Simulation summary

According to r2SCAN, rhombohedral LaBO3 (lanthanum borate) (R3m, no. 160) has a mean electron effective mass of 2.70 electron masses.
At the r2SCAN+U level, NiTa2O6 (P321) shows a formation energy of -2.79 eV per atom.